DFT results

[r2SCAN with HSE06 band edges] 3C-SiC [F-43m], Er on C's site (remark: this method missed its lab check): highest stable charge = 4 e
[PBE0-D3(BJ)] gaseous BF3(PMe3): dipole moment = 7.03 D, HOMO energy = -8.00 eV, calculated HOMO-LUMO gap = 7.44 eV, zero-point energy = 332.1 kJ/mol, standard entropy at 298 K = 417 J/(mol K), harmonic wavenumber of the strongest infrared band = 1184 cm-1